{"compound": "a-SiO2 (4.1 OH/nm²)", "system": "reaction C8H11O3Si* + H* → C8H12O3Si at a full inhibitor layer of trimethoxy(phenyl)silane (bound by SiPh(OMe)3 + H* → SiC8H11O2* + CH4O; 2.1 per nm²), 1.45 nm² cell", "method": "transition-state theory on ωB97M-V//r2SCAN+rVV10", "remark": "r2SCAN+rVV10 missed its lab check on layers' densities and losses; one patch of a glass that a learned potential made; the reference surface relaxed to a lower form; the slab has a lower form; with estimated vibrations", "base-10 logarithm of the forward rate constant in s⁻¹ at 250 °C": -4.8}